Calculated properties

[RPBE] 2H-molybdenum disulfide (P6₃/mmc), nearest-neighbor Se_S–Hᵢ pair, 2H, expt. lattice constants, q = -1, Cs defect symmetry: bond length r(H–S) in the defect centre = 1.466 Å